First-principles data

When Co4Ni3 [I4/mmm] is calculated with PBEsol+DMFT, the maximum PM-phase persistent d-shell moment is 0.939 μ_B, the maximum instantaneous local moment of a d shell is 1.662 μ_B and the quasiparticle mass enhancement 1/Z is 2.405.